Calculated properties

r2SCAN+rVV10 predicts that Er5Co2Te2 in Cmcm, no. 63 has a formation energy of -0.81 eV per atom.

DFT-r2SCAN gives Ba2Rh2Sn in C2/c, no. 15 a formation energy of -0.50 eV per atom.